DFT results

Ge migration by the interstitial mechanism in CaF2 (Fm-3m) (path: the lowest for long-range travel, charge +2) was studied in r2SCAN (remark: depends on the cell's size; a rival form or path lies close; not checked against measurements), where its migration energy E$_{m}$ at ΔV/V$_{0}$ = -1.5% (hydrostatic) equals 2.265 eV, its migration energy E$_{m}$ at ΔV/V$_{0}$ = +1.5% (hydrostatic) equals 1.981 eV, its E$_{m}$ at -2% biaxial (001) in-plane strain, most favourable orientation equals 2.267 eV, its E$_{m}$ at +2% biaxial (001) in-plane strain, most favourable orientation equals 1.752 eV, its migration energy at -1% strain under uniaxial stress along [110], most favorable orientation equals 2.066 eV and its migration energy at +1% strain under uniaxial stress along [110], most favorable orientation equals 2.009 eV.
non-centrosymmetric orthorhombic Pca21 Hf$_{0.5}$Zr$_{0.5}$O$_{2}$ with Se on 3.12% of the anion positions (σ = 0, Hf$_{16}$Zr$_{16}$O$_{62}$Se$_{2}$ SQS (one configuration), homogeneous P reversal through P4_2/nmc) was studied in HSE06 on r2SCAN+rVV10 geometries (remark: the tetragonal structure is distorted), where its calculated band gap (at the transition state) equals 3.44 eV.
Within PBEsol on r2SCAN geometries, an isolated Y atom dissolved in a-SiO$_{2}$ (OH:Si = 1:6) (q = +1 e, averaged over the simulation cells) (remark: not checked against measurements; the glass is a bond-switching model; a lower path may be missing; a saddle is unconfirmed) is found to have a barrier for 10 Å migration out of its deepest site of 3.70 eV.
The etch step (*O)3Si(OSi(CH3)3) + HCl(g) → (*O)3SiCl + Si(CH3)3(OH)(g) (HCl replacing OSi(CH3)3) on amorphous SiO2 with 2.1 OSiMe3 and 2.1 OH per nm² (at the Si that starts bonded to O at 1.59, O at 1.61, O at 1.65 and O at 1.65 Å, whose 1.59 Å bond breaks, 1.45 nm² cell) was studied in HSE06-D3(BJ)//r2SCAN+rVV10 with a ωB97M-V cluster correction (remark: not checked against measurements; one patch of a glass that a learned potential made; one site of one small amorphous model), where its energy change on adsorption of the intact reactant (negative if bound) equals -0.39 eV, its relative energy of the separated products (separated reactants = 0) equals 0.69 eV, its energy of the adsorbed products relative to the separated reactants equals 0.20 eV and its energy required to desorb the volatile reaction product equals 0.49 eV.
Within rev-vdW-DF2, the band of the antisymmetric C-H stretch of CH3 bonded to C (4 modes per cell) at the reacting site after the step Ru(dmbd)(CO)3 → Ru(dmbd)(CO)2* + CO* (dmbd = 2,3-dimethylbutadiene) on bare Al(111) (1.1 nm² cell) (remark: not checked against measurements; the product may have lower forms) is found to have an infrared intensity per cell for polarization perpendicular to the surface of 8.8 km/mol.
Within rev-vdW-DF2, surface decomposition of CH$_{3}$C(O)CHC(CH$_{2}$)O* to CH$_{3}$CCHC(CH$_{2}$)O* + O* on the Al termination of NiAl(100) (remark: not checked against measurements) is found to have a ΔE$_{rxn}$ (species adsorbed separately) of -0.34 eV.
a w-Al$_{0.86}$Sc$_{0.14}$N(0001) parallel-plate capacitor (WSi$_{2}$(110) plates, shorted, V = 0) (8 cation planes thick, ordered alloy with zigzag chains of the rarer cation, tetragonal WSi2 strained to fit the film, abrupt single-domain model) was studied in r2SCAN+rVV10 (remark: the same calculation in HSE06 missed its lab check; the electrode is strained by up to 7.7%; an electrode reconstructed), where its φ$_{Bn}$ at the interface where P points from the electrode into the film equals 1.64 eV, its electron Schottky barrier height with polarization pointing toward the interface equals 2.07 eV, its Schottky barrier for holes Φ$_{Bp}$ (P away from the contact) equals 2.38 eV and its hole injection barrier at the electrode to which the polarization points equals 1.95 eV.
Within RPBE//r2SCAN+rVV10, the ligand transfer F* + SiCl3(CH3) → Cl* + SiFCl2(CH3), which hands Cl to a top Al atom (originally bonded to 2 O and 2 F) on fluorinated α-Al2O3(0001), with 10.2 F per nm² (1.37 nm² cell) (remark: not checked against measurements; the starting site has a lower form) is found to have an energy of adsorption before the reaction step (negative if bound) of 0.47 eV, a ΔE$_{r}$ from isolated reactants to desorbed products of -0.20 eV, a reaction energy before product desorption, relative to the separated reactants of 0.68 eV and a reaction energy of the product desorption step of -0.88 eV.